Calculated properties

1. CsRb3H4Se4 (P1), -2% uniaxial strain along [100]: PET-OMat-S (machine-learned potential) energy relative to the unstrained cell 0.895 meV/atom, uniaxial stress, positive in tension -0.474 GPa